{"formula": "CuBr2", "sg": "C2/m", "xc": "r2SCAN+D4", "theoretical density [g/cc]": 4.85, "formation energy with respect to competing phases [meV/atom]": -88, "expt.": "density = 4.71 g/cm³ (293 K)"}
{"formula": "orthorhombic Sn2Mn2Li3", "sg": "#65", "xc": "DFT (r2SCAN)", "mean atomic volume [Å3/atom]": 30.5}
{"formula": "rhombohedral CrAl2FeO6", "sg": "#146", "xc": "DFT (r2SCAN)", "mean atomic volume [Å3/atom]": 9.2}
{"formula": "monoclinic AuRbSeO4", "sg": "#11", "xc": "r2SCAN+rVV10", "mean atomic volume [Å3/atom]": 17.7}